CdZn2Se3(010) surface in Cc, no. 9; DFT-r2SCAN; VBM depth below vacuum: 5.9 eV
ThTaN3 in Pnma, (111) surface; DFT-r2SCAN; VBM depth below vacuum: 4.4 eV
heterogenite-3R (CoO2H), (0001) surface plane, NM calculation; DFT-r2SCAN; VBM depth below vacuum: 4.2 eV
BaCu2O2(100) surface in I4_1/amd, no. 141; DFT-r2SCAN; VBM depth below vacuum: 3.4 eV
Ba3RuO6(111) surface in P2_1/c, no. 14; r2SCAN+rVV10; VBM depth below vacuum: 4.6 eV
β-B2O3(010) surface; DFT-r2SCAN; VBM depth below vacuum: 8.3 eV
Ruddlesden–Popper Sr3Zr2O7(100) surface in Cmc2_1, no. 36; DFT-r2SCAN; VBM depth below vacuum: 4.3 eV
Zn2Sn3O8(100) surface in C2/m, no. 12; DFT-r2SCAN; VBM depth below vacuum: 7.4 eV
Sr3Ga2As4 in C2/c, (10-1) surface; r2SCAN+rVV10; VBM depth below vacuum: 3.9 eV
melilite-type Sr2MgSi2O7(101) surface; DFT-r2SCAN; VBM depth below vacuum: 5.4 eV
orthorhombic ZnSiN2 in Pna21, (110) surface; DFT-r2SCAN; VBM depth below vacuum: 5.0 eV
TiSn2O6(110) surface in P4_2/mnm, no. 136; DFT-r2SCAN; VBM depth below vacuum: 7.7 eV
TiSn7O16(010) surface in Immm, no. 71; DFT-r2SCAN; VBM depth below vacuum: 7.7 eV
Cu2CdGeTe2Se2(100) surface in C2, no. 5; DFT-r2SCAN; VBM depth below vacuum: 4.9 eV
half-Heusler LiMgSb in F-43m, (110) surface; DFT-r2SCAN; VBM depth below vacuum: 4.6 eV
NaYI4(010) surface in P2/c, no. 13; DFT-r2SCAN; VBM depth below vacuum: 6.5 eV
TlHP2O7(001) surface in P2_1/c, no. 14; r2SCAN+rVV10; VBM depth below vacuum: 8.1 eV
wolframite-type MnMoO4(010) surface; r2SCAN+U; VBM depth below vacuum: 6.0 eV
K2Mn3F8(010) surface in Cmmm, no. 65; r2SCAN+U; VBM depth below vacuum: 5.0 eV
In2O(PO4) in P-1, no. 2, (10-2) surface plane; DFT-r2SCAN; VBM depth below vacuum: 6.5 eV
K2SbF5 in Cmcm, (010) surface; DFT-r2SCAN; VBM depth below vacuum: 5.3 eV
Ag2BeGeS4(110) surface in I-42m, no. 121; DFT-r2SCAN; VBM depth below vacuum: 6.1 eV
CoTeO3 in Pnma, (001) surface; DFT-r2SCAN; VBM depth below vacuum: 5.1 eV
Cu2BeSiTe4(102) surface in I-42m, no. 121; r2SCAN+rVV10; VBM depth below vacuum: 5.1 eV
MgZn2S3(100) surface in Cmc2_1, no. 36; DFT-r2SCAN; VBM depth below vacuum: 6.8 eV
Rb2LiAsO4(010) surface in Cmc2_1, no. 36; DFT-r2SCAN; VBM depth below vacuum: 4.4 eV
KAlSi3O8 in P-1, (-111) surface; DFT-r2SCAN; VBM depth below vacuum: 6.0 eV
TiGeTe4(010) surface in Cmc2_1, no. 36; r2SCAN+D4; VBM depth below vacuum: 4.7 eV
Tb3GaO6(110) surface in Cmc2_1, no. 36; DFT-r2SCAN (remark: 4f levels left out); VBM depth below vacuum: 5.5 eV
RbSr2Nb3O10(001) surface in P4/mmm, no. 123; DFT-r2SCAN; VBM depth below vacuum: 4.9 eV
Ca2ZnO3(310) surface in Cmc2_1, no. 36; DFT-r2SCAN; VBM depth below vacuum: 4.0 eV
CaSnTeO6 in P312, (0001) surface; DFT-r2SCAN; VBM depth below vacuum: 5.6 eV